r2SCAN+rVV10 run on unsupported (001) nanosheet comprising 4 cationic layers of orthorhombic Pca21-ZrO₂, polarization along c, 1 F⁻ adsorbed on the positive surface and 1 O replaced by F on the negative surface per 27 Å² cell (remark: not checked against measurements; rough, as the bare film leaves this phase) finished: ΔE_rxn per surface charge pair for bare slab + HF → modified slab + H₂O = -1.812 eV
r2SCAN+rVV10 run on unsupported (011) nanosheet comprising 8 cationic layers of orthorhombic Pca21-Hf₀.₅Zr₀.₅O₂, polar axis along c, alternating Hf/Zr layers, substitution of 2 Cl for one O, 1 per face per 37 Å² cell, face polarity labels taken from the as-cut slab (remark: not checked against measurements; the film left that phase as it relaxed, and what it became depends on the search; rough, as the bare film leaves this phase) finished: oxygen-to-chlorine substitution energy of the bare film per O replaced by 2 Cl (reactant HCl, byproduct H₂O, negative if favorable) = -1.872 eV
r2SCAN+rVV10 run on unsupported (111) nanosheet comprising 5 cationic layers of orthorhombic Pca21-HfO₂, polar axis along c, 6 H₂O adsorbed on each surface per 45 Å² cell (remark: this method missed its lab check; includes the effect of the field from its faces' net charge) finished: adsorption energy per H₂O relative to the bare film (negative if favorable) = -1.138 eV